DFT results

crystal & symmetry & case & method & remark & result \\
\hline
germanium monosulfide & P2$_{1}$/m & N$_{\mathrm{S}}$ defect & HSE06 & The perfect crystal gains by a distortion that a defect or a carrier set off in another calculation, so it is probably unstable at 0 K, and these numbers are for the undistorted form & transition level above valence band (0/-1) 0.00 eV; transition level below conduction band (0/-1) 0.47 eV \\
ordered Cd$_{0.125}$Zn$_{0.875}$Se & F$\bar{4}$3m & Se$_{\mathrm{Zn}}$ defect, Wyckoff position 24g (0.0, 0.25, 0.25) & HSE06 & further charges may be stable & transition level above valence band (+2/+1) 0.11 eV; transition level below conduction band (+2/+1) 2.11 eV; transition level above valence band (+1/0) 0.52 eV; transition level below conduction band (+1/0) 1.70 eV; transition level above valence band (0/-2) 1.83 eV; transition level below conduction band (0/-2) 0.39 eV \\